First-principles data

r2SCAN run on KIrF6 (R-3) (remark: In frozen waves, with the same functional and other k-points, the mode nearest to the one at 496 cm⁻¹ lies at 606, so that frequency is doubtful) finished: percent change of axes for 1 percent of volume (a) = 0.32, percent change of axes for 1 percent of volume (c) = 0.36
r2SCAN+rVV10 run on Bi6WO12 (R-3) finished: percent change of axes for 1 percent of volume (a) = 0.39, percent change of axes for 1 percent of volume (c) = 0.21
r2SCAN run on La3Ir (Pnma) finished: percent change of axes for 1 percent of volume (a) = 0.20, percent change of axes for 1 percent of volume (b) = 0.45, percent change of axes for 1 percent of volume (c) = 0.35
r2SCAN+rVV10 run on CuAlTe2 (I-42d) finished: percent change of axes for 1 percent of volume (a) = 0.34, percent change of axes for 1 percent of volume (c) = 0.32